{"compound": "TiGeSi(001)", "space_group": "C2/c", "system": "8.6 Å film", "method": "PBE", "density of states within about 0.2 eV of the Fermi level [states/eV per atom]": 0.855}
{"compound": "face-centered cubic Pd(110)", "system": "7.0 Å film", "method": "PBEsol", "density of states within about 0.2 eV of the Fermi level [states/eV per atom]": 2.347}
{"compound": "MnZnPd2(110)", "space_group": "Pmmm", "system": "4.5 Å film", "method": "RPBE", "density of states within about 0.2 eV of the Fermi level [states/eV per atom]": 0.394, "spin polarisation near the Fermi level [%]": -15.50, "largest spin moment on one atom [μB]": 4.316}
{"compound": "L12 Ni3Mn(111)", "system": "4.0 Å film", "method": "PBE", "density of states within about 0.2 eV of the Fermi level [states/eV per atom]": 1.110, "spin polarisation near the Fermi level [%]": -52.08, "largest spin moment on one atom [μB]": 3.574}
{"compound": "PdAuSn2(11-20)", "space_group": "P-3m1", "system": "4.2 Å film", "method": "PBEsol", "density of states within about 0.2 eV of the Fermi level [states/eV per atom]": 0.379}
{"compound": "ε-Ag3Sn", "method": "LDA (VWN)", "density of states within about 0.2 eV of the Fermi level [states/eV per atom]": 0.275}
{"compound": "HfZrCN", "space_group": "P4/mmm", "method": "RPBE", "density of states within about 0.2 eV of the Fermi level [states/eV per atom]": 0.237, "mean Fermi velocity [10⁵ m/s]": 8.490}
{"compound": "Ag2PdSn(100)", "space_group": "Pmmn", "system": "7.0 Å film", "method": "LDA", "density of states within about 0.2 eV of the Fermi level [states/eV per atom]": 0.382}